Calculated properties

Ti₅Zn₃ (Cmmm, orthorhombic) by r2SCAN -> N(E) within ~0.2 eV of E_F 0.890 states/eV per atom
Re₃Sb₂V₃ (R32, rhombohedral) by MGGAC -> N(E) within ~0.2 eV of E_F 0.678 states/eV per atom
CrMnV₂ (Fm3̄m, cubic) by rev-vdW-DF2 -> N(E) within ~0.2 eV of E_F 0.662 states/eV per atom, average Fermi velocity 4.390 10⁵ m/s, shear modulus (VRH average) 97.90 GPa, isotropic Young's modulus in the Voigt–Reuss–Hill (VRH) scheme 259.0 GPa, elastic tensor component C11 458.5 GPa, elastic tensor component C12 136.7 GPa
δ′-NbN (P63/mmc) by optB88-vdW -> N(E) within ~0.2 eV of E_F 0.207 states/eV per atom, average Fermi velocity 4.339 10⁵ m/s
FePd2PtNi4 (Pmmm) by optB86b-vdW -> N(E) within ~0.2 eV of E_F 1.252 states/eV per atom, degree of spin polarisation around E_F -57.82 %, largest on-site spin moment 2.968 Bohr magnetons
CuMnSc₂Sn₄ (Amm2, orthorhombic), lattice parameters set to Sc₂MnCuGa₄ values by r2SCAN -> N(E) within ~0.2 eV of E_F 0.385 states/eV per atom
Rh3P2 (P-4m2) by PBEsol -> N(E) within ~0.2 eV of E_F 0.500 states/eV per atom
Al₂C₂CrHf₃ (P3m1, trigonal), lattice parameters set to Ti₃CrAl₂C₂ values by r2SCAN -> N(E) within ~0.2 eV of E_F 0.367 states/eV per atom
NbSi₄Ti₂Zr (Pmmm, orthorhombic) by r²SCAN+rVV10 -> N(E) within ~0.2 eV of E_F 0.522 states/eV per atom
Y2Ru3Cu (R-3m) by revTPSS -> N(E) within ~0.2 eV of E_F 1.049 states/eV per atom
Nb₃NiV₅ (Imm2, orthorhombic) by r2SCAN -> N(E) within ~0.2 eV of E_F 1.024 states/eV per atom
CaFeP₂Ru (I4̄m2, tetragonal), lattice parameters set to SrRuFeP₂ values by PBEsol -> N(E) within ~0.2 eV of E_F 0.481 states/eV per atom
Cu₅Ta (P6̄2m, hexagonal) by r2SCAN -> N(E) within ~0.2 eV of E_F 0.410 states/eV per atom
S₄Se₂Sn₂W (P3m1, trigonal), lattice parameters set to WV₂S₄Se₂ values by LDA -> N(E) within ~0.2 eV of E_F 0.215 states/eV per atom
Ni₂YZn (Pmma, orthorhombic), shear strain of +2.4% between the [100] and [001] directions by PBEsol -> N(E) within ~0.2 eV of E_F 0.702 states/eV per atom, strain-induced change in total energy 0.458 meV/atom, shear stress 0.470 GPa
Fe₇InN₂ (Fm3̄m, cubic), (001) in-plane biaxial strain of +1.5%, no out-of-plane cell relaxation by HSE06 -> N(E) within ~0.2 eV of E_F 0.264 states/eV per atom, degree of spin polarisation around E_F -30.12 %, largest on-site spin moment 3.126 Bohr magnetons
ordered Hf₀.₅Zr₀.₅Al₂ (F4̄3m, cubic) by SCAN -> N(E) within ~0.2 eV of E_F 0.323 states/eV per atom
CuTi2Sb3 (P-4m2) by PBEsol -> N(E) within ~0.2 eV of E_F 0.773 states/eV per atom
BaFPRu (P4/nmm, tetragonal), under uniaxial strain of +1% in the [100] direction by LDA -> N(E) within ~0.2 eV of E_F 0.319 states/eV per atom
La₂O₂PdSb₂Zn (P4̄m2, tetragonal) by WC -> N(E) within ~0.2 eV of E_F 0.292 states/eV per atom
GeSc₂Ti (Cmcm, orthorhombic) by LDA+SOC -> N(E) within ~0.2 eV of E_F 1.410 states/eV per atom, largest on-site spin moment 1.110 Bohr magnetons, maximum on-site orbital magnetic moment (absolute value) 0.016 Bohr magnetons
O (I4/mmm) by r²SCAN+D3(BJ) -> N(E) within ~0.2 eV of E_F 0.380 states/eV per atom, average Fermi velocity 5.713 10⁵ m/s
Au₃SbSr₄ (I4/mmm, tetragonal), (001) in-plane biaxial strain of +2%, no out-of-plane cell relaxation by mTASK -> N(E) within ~0.2 eV of E_F 0.455 states/eV per atom
Co₃Cu₄Hf₃ (P3m1, trigonal), lattice parameters set to Ti₃Co₃Cu₄ values by r2SCAN -> N(E) within ~0.2 eV of E_F 0.546 states/eV per atom, degree of spin polarisation around E_F -30.59 %, largest on-site spin moment 1.850 Bohr magnetons
Ti4NiRh (P4/mmm) by PBEsol -> N(E) within ~0.2 eV of E_F 0.680 states/eV per atom
D022 Pd₃V by HSEsol -> N(E) within ~0.2 eV of E_F 0.324 states/eV per atom, degree of spin polarisation around E_F 15.80 %, largest on-site spin moment 1.336 Bohr magnetons
PdAgSn (P4/nmm) by SOGGA -> N(E) within ~0.2 eV of E_F 0.424 states/eV per atom
Al₅Pt₂Ti (I4/mmm, tetragonal) by BEEF-vdW -> N(E) within ~0.2 eV of E_F 0.314 states/eV per atom
B₂N₃PSb₂ (R3m, rhombohedral) by MS-B86bl (remark: doubtful: the average over energy may be far from the value at the Fermi level itself, and can even change the other way) -> N(E) within ~0.2 eV of E_F 0.256 states/eV per atom
La2Au6Al (P-3m1), +1.6% uniaxial strain along [0001] by HSE06 -> N(E) within ~0.2 eV of E_F 0.371 states/eV per atom, axial stress under uniaxial loading (tensile positive) 0.961 GPa
As₃In₄N (Pmm2, orthorhombic) by vdW-DF3-opt2 -> N(E) within ~0.2 eV of E_F 0.050 states/eV per atom
Al2RuCu2 (I4/mmm), on the lattice of Al2CoCu2 by r2SCAN -> N(E) within ~0.2 eV of E_F 0.269 states/eV per atom